First-principles data

## AuAgO8Br2 (space group R3m, No. 160)
MACE-MPA-0+D3(BJ) (machine-learned potential) results
lowest zone-centre optic mode frequency (negative when imaginary): -68.31 cm^-1

## Be5Sc (space group P6/mmm), -1% biaxial strain in the (0001) plane
DFT (LDA) results
N(E) within ~0.2 eV of EF: 0.283 states/eV per atom
E_strain: 1.700 meV per atom
mean in-plane stress (negative in compression): -2.760 GPa

## Al2PAs (space group Pmn21, No. 31)
r²SCAN+D3(BJ)-ATM results
remark: doubtful
hole effective mass mh* harmonically averaged over directions: 0.457 mₑ

## cubic lead titanate, under 10 GPa
DFT-PBEsol results
unit-cell parameter a: 3.857 Å
crystallographic density Dx: 8.771 g/cm^3
mean distance to the closest neighbouring atom: 2.088 Å
shortest Pb–X distance (X in the first shell): 2.727 Å
maximum distance from Pb to its first-shell neighbors: 2.727 Å
change in cell volume: -4.601 %
measured: PbTiO3 (P4mm) at ambient pressure: density = 7.94 g/cm³; PbTiO3 (cubic perovskite, Pm-3m) at ambient pressure: a = 3.96 Å

## BaPbTiSnO6 (space group P42/mmc)
DFT-PBE results
relative energy vs. F-43m ordering: 1.183 meV per atom

## IrCu2Ni (space group P3m1, No. 156)
DFT-PBE results
N(E) within ~0.2 eV of EF: 1.101 states/eV per atom
spin polarization near the Fermi level: -33.79 %
maximum atom-resolved spin moment: 0.694 μB

## cubic hafnium oxide (space group Fm-3m, No. 225)
DFT (r2SCAN) results
remark: doubtful: it includes the strain energy of another functional's geometry
structural energy difference relative to the P21/c form: 75.31 meV per atom

## WMoO6, sheet, +2.4% biaxial strain in its plane
DFT-PBEsol results
remark: doubtful
ionization potential (IP): 8.34 eV